First-principles data

| Crystal | Symmetry | Method | Remark | Effective mass of electrons [m0] |
|---|---|---|---|---|
| ordered In$_{0.2}$Ga$_{0.4}$Al$_{0.4}$Sb | I$\bar{4}$m2, no. 119 | DFT (PBEsol) | doubtful: the gap is so narrow that the bands may be inverted | 0.03 |
| InSiS$_3$ | P$\bar{3}$1m, no. 162 | r²SCAN+D3(BJ) | - | 0.23 |
| In2Al3P5 | I-4m2 | DFT (r2SCAN) | - | 0.38 |
| CsRbLi$_4$Cl$_6$ (cesium rubidium lithium chloride) | C2/m, no. 12 | PBEsol+D3(BJ) | - | 0.43 |
| RbInS2 | I-4m2 | DFT (PBEsol) | - | 0.22 |
| AgAlSnTe$_4$ (silver aluminum tin telluride) | I$\bar{4}$, no. 82 | DFT-LDA | - | 0.38 |
| CdSiF$_6$ | R$\bar{3}$, no. 148 | HSE03 | - | 0.61 |
| AcLaTl2Se4 | P2/m | LAK | doubtful | 1.03 |
| ordered Sr$_{0.5}$Ca$_{1.5}$SnO$_4$ | Pm, no. 6 | DFT (r2SCAN) | - | 0.38 |
| CdGaAlSSe$_3$ | P1, no. 1 | AM05 | - | 0.19 |
| GeZr4S3Se7 | P3m1 | HSE06+D3(BJ) | doubtful: the gap is so narrow that the bands may be inverted | 0.42 |
| NaRbS | P42/mmc | DFT (r2SCAN) | - | 0.34 |
| CaMg$_3$H$_4$N$_4$ | P2, no. 3 | AM05 | - | 0.31 |
| ScTaO$_4$ (scandium tantalum oxide) | Cmmm, no. 65 | revTPSS | doubtful | 0.88 |
| ordered BeZn$_{0.5}$Cd$_{0.5}$Te$_2$ | Pc, no. 7 | DFT (PBEsol) | doubtful | 0.31 |
| ordered ZnZr$_{0.5}$Ti$_{0.5}$N$_2$ | P2/m, no. 10 | DFT (r2SCAN) | - | 0.73 |
| BaZn$_2$O$_3$ (barium zinc oxide) | Immm, no. 71 | DFT (r2SCAN) | - | 0.32 |
| K$_2$PtSeS | C2/c, no. 15 | EV93 | - | 0.66 |
| Bi2TaNbO8 | P2 | DFT (r2SCAN) | doubtful | 1.55 |
| Al$_2$NP | Pmc2$_1$, no. 26 | r²SCAN+D3(BJ) | - | 0.26 |
| ordered Zn$_{0.25}$Cd$_{0.5}$Hg$_{0.25}$S | P$\bar{4}$2m, no. 111 | rev-vdW-DF2 | - | 0.08 |
| CaBiSbTiO$_6$ | R3, no. 146 | DFT (PBEsol) | - | 1.38 |
| K$_2$BeO$_2$ (potassium beryllium oxide) | I4/mmm, no. 139 | DFT (r2SCAN) | - | 0.51 |
| Na$_3$Mg$_2$BiO$_6$ (sodium magnesium bismuth oxide) | C2/m, no. 12 | DFT-LDA | - | 0.40 |
| AlAsSiSe | P3m1 | rVV10 | doubtful | 0.43 |
| Na$_2$Ga$_2$O$_2$SSe | Pm, no. 6 | optB88-vdW | - | 0.26 |
| OsBiSb (osmium bismuth antimonide) | Pmn2$_1$, no. 31 | TASK | doubtful | 0.66 |
| ordered SbIn$_{0.5}$Ga$_{0.5}$S$_3$ | R3, no. 146 | DFT-LDA | - | 1.07 |
| MgZn$_2$SeTe$_2$ | P3m1, no. 156 | DFT (PBEsol) | - | 0.10 |
| Rb$_2$HfCl$_4$Br$_2$ | I4/mmm, no. 139 | hybrid DFT (HSE06) | doubtful | 1.44 |
| Cd4STe3 | I-42m | DFT (r2SCAN) | - | 0.10 |
| ordered LaCl$_{1.5}$I$_{1.5}$ | P$\bar{6}$, no. 174 | hybrid DFT (HSE06) | - | 0.85 |